{"formula": "rock-salt PbSe", "sg": "Fm-3m", "case": "interstitial B", "xc": "DD-RSH-CAM", "dNN(B–Se) at q = +3 [Å]": 2.11, "dNN(B–Se) at q = +1 [Å]": 2.06}